{"formula": "KFeAs2", "sg": "P21/m", "xc": "DFT-PBE", "enthalpy of formation [eV per atom]": -0.28}
{"formula": "ordered MnBr0.5Cl1.5", "sg": "P-3m1, trigonal", "xc": "DFT-PBE", "enthalpy of formation [eV per atom]": -0.98}
{"formula": "H2Si2CO3", "sg": "C2, monoclinic", "xc": "DFT-PBE", "enthalpy of formation [eV per atom]": -1.65}
{"formula": "Ta2B", "sg": "Cmcm", "xc": "DFT-PBE", "enthalpy of formation [eV per atom]": -0.55}
{"formula": "Ca2CdN2", "sg": "I4/mmm, tetragonal", "xc": "r²SCAN+rVV10", "enthalpy of formation [eV per atom]": -0.73}
{"formula": "Mn2PCl", "sg": "P4mm, tetragonal", "xc": "r²SCAN+rVV10", "enthalpy of formation [eV per atom]": -0.62}
{"formula": "VOF", "sg": "P21/c", "xc": "DFT-r2SCAN", "enthalpy of formation [eV per atom]": -2.93}
{"formula": "Rb2MgBeF6", "sg": "Fm-3m, cubic", "xc": "DFT-r2SCAN", "enthalpy of formation [eV per atom]": -3.29}
{"formula": "TiCu4Al", "sg": "F-43m, cubic", "xc": "DFT-r2SCAN", "enthalpy of formation [eV per atom]": -0.13}
{"formula": "CsY(CN2)2", "sg": "R-3m, rhombohedral", "xc": "r²SCAN+rVV10", "enthalpy of formation [eV per atom]": -0.77}
{"formula": "Ti3Cu2Si3", "sg": "Cmcm, orthorhombic", "xc": "DFT-PBE", "enthalpy of formation [eV per atom]": -0.59}
{"formula": "MnFe3N4", "sg": "P-43m, cubic", "xc": "DFT-r2SCAN", "enthalpy of formation [eV per atom]": -0.22}
{"formula": "LiMnP", "sg": "P4/nmm, tetragonal", "xc": "DFT-HSE06", "enthalpy of formation [eV per atom]": -0.78}
{"formula": "K2PdI6", "sg": "Fm-3m, cubic", "xc": "r²SCAN+rVV10", "enthalpy of formation [eV per atom]": -0.83}
{"formula": "ScAuBe", "sg": "P6_3/mmc, hexagonal", "case": "spin-unpolarized", "xc": "DFT-r2SCAN", "enthalpy of formation [eV per atom]": -0.55}
{"formula": "Cs2RbGdI6", "sg": "R3", "xc": "DFT-PBE", "enthalpy of formation [eV per atom]": -1.52}
{"formula": "(P4S4)(NH3)2", "sg": "P1, triclinic", "xc": "r²SCAN+rVV10", "enthalpy of formation [eV per atom]": -0.24}
{"formula": "Th(SeO3)(SeO4)", "sg": "P2_1/c, monoclinic", "case": "spin-unpolarized", "xc": "DFT-r2SCAN", "enthalpy of formation [eV per atom]": -1.79}
{"formula": "NaCa7", "sg": "Im-3m, cubic", "xc": "DFT-r2SCAN", "enthalpy of formation [eV per atom]": 0.04}
{"formula": "SrCd(CO3)2", "sg": "R-3", "xc": "DFT-r2SCAN", "enthalpy of formation [eV per atom]": -1.96}
{"formula": "Ba8CuS", "sg": "P-3m1, trigonal", "xc": "DFT-r2SCAN", "enthalpy of formation [eV per atom]": -0.46}
{"formula": "Bi2MnO3F3", "sg": "Cc, monoclinic", "xc": "r²SCAN+rVV10", "enthalpy of formation [eV per atom]": -2.16}
{"formula": "Mg5As3H", "sg": "P-43m, cubic", "xc": "r²SCAN+rVV10", "enthalpy of formation [eV per atom]": -0.43}
{"formula": "KCaI3 (potassium calcium iodide)", "sg": "Cmcm, orthorhombic", "xc": "DFT-r2SCAN", "enthalpy of formation [eV per atom]": -1.81}